First-principles data

## gas-phase dissociative ionization e⁻ + GaH3(NCMe) → GaH2(NCMe) + H⁺ + 2 e⁻, NCMe: acetonitrile
ωB97M-V//ωB97X-D3(BJ) results
remark: not checked against measurements
0 K thermochemical threshold energy: 16.95 eV

## Si-N bond-breaking reaction in wet etching of silicon nitride by aqueous F⁻ (cluster model Si(NH2)2(OH)-NH2), 3 additional explicit water molecules, 1 M etchant, associative mechanism
LC-ωPBE-D3(BJ)/SMD//B3LYP-D4 results
remark: this method missed its lab check; ωB97M-V's Si-N barriers are far below those from measured etch rates
activation free energy at 25 °C (largest rise from the reactants or any earlier minimum): 65.0 kJ/mol
lg(k/s⁻¹) per bond from Eyring theory at 25 °C and c(etchant) = 1 mol/L: 1.4

## F⁻-induced Ge-Ge bond breaking in Ge(GeH3)(OH)2-GeH3 (a germanium cluster model) in water, extra explicit H2O: 3, etchant: 1 mol/L, pathway: direct, no adduct
ωB97M-V/SMD//B3LYP-D4 results
remark: this method missed its lab check
relative electronic energy of the pre-reactive complex (separated reactants set to zero): -51.5 kJ/mol
electronic energy of the first transition state relative to the separated reactants (Ge-F forms and Ge-Ge breaks): 37.6 kJ/mol
intermediate's electronic energy (after bond scission and attachment of a new group to the center) referenced to the reactants at infinite separation: 27.9 kJ/mol
ΔE_elec of the H-transfer transition state TS2 vs. separated reactants: 62.5 kJ/mol
ΔE_elec of the product complex vs. separated reactants: -16.9 kJ/mol

## an intermediate of the gas-phase reaction SiCl(CH3)3 + Si(NH2)(OSiH3)3 → Si(CH3)3(NH2) + SiCl(OSiH3)3, singlet, whose only reacting bonds are the old Si-N and the new Si-N; second reactant: a molecular model of an amino group on oxide; surface modeled: silicon oxynitride
ωB97X-D3(BJ) results
entropy change from the isolated reactants at 298 K and 1 bar: -210.8 J/(mol K)
additional inter-reactant Cl–H bond distance: 1.79 Å
MBO of the extra Cl–H bond between the two reactants: 0.39
overall charge on the first reactant's atoms by Hirshfeld (stockholder) partitioning: -0.09 e

## bare Mo(110) versus amorphous SiO2 with 4.1 OH per nm², initial uptake of trimethylaluminium with no inhibitor, precursor at 10 Pa
transition-state theory on rev-vdW-DF2//r2SCAN+rVV10 (no better than guessing on published processes) results
remark: this method missed its lab check on sticking probabilities; first steps on ideal surfaces, not a film's selectivity; one patch of a glass that a learned potential made; the slab has a lower form; this approach missed its lab check on selectivity; uptake on Mo(110) may be too high
log10(R_Mo(110)/R_SiO2) for uptake at 150 °C: 0.0
log10(R_Mo(110)/R_SiO2) for uptake at 250 °C: 0.0
log10(R_Mo(110)/R_SiO2) for uptake at 350 °C: 0.0

## β-Si3N4, Nb-on-Si substitution, most stable geometry for each charge state
HSE06 results
remark: the supercell may bias an open shell's anisotropy; not checked against measurements
ΔE^f (q = 0, hydrostatic, ΔV/V0 = -1.5%): 252 meV
ΔE^f (q = 0, hydrostatic, ΔV/V0 = +1.5%): -250 meV
strain-induced shift in formation energy under -2% in-plane biaxial strain on (001), charge state q = 0: 361 meV
strain-induced shift in formation energy under +2% in-plane biaxial strain on (001), charge state q = 0: -403 meV
formation enthalpy change of the defect in charge state 0 with uniaxial loading along [100] to -1% strain, preferred orientation: 4 meV
formation enthalpy change of the defect in charge state 0 with uniaxial loading along [100] to +1% strain, preferred orientation: -109 meV

## NiAl (Pm-3m), vacancy-assisted Au migration, replacing nickel, paired with a vacancy on the Ni sublattice, rich limits from elemental solids or vacancy formation energy falling to zero, secondary compounds ignored
PBEsol on r2SCAN geometries results
remark: the same calculation in r2SCAN missed its lab check; an upper bound; diffusion in real samples may be far faster
Q with thermal equilibrium vacancies (Ni-rich limit): 3.66 eV
Q with thermal equilibrium vacancies (Al-rich limit): 2.54 eV

## α-quartz SiO2, Si-site vacancy, M_tot = 1 μ_B at q = -3, M_tot = 0 μ_B at q = -4, metastable state at q = -4
HISS results
remark: an unsure charge correction; such values missed their lab check
relaxation energy in charge state -4, from the equilibrium geometry of charge state -3: 2.19 eV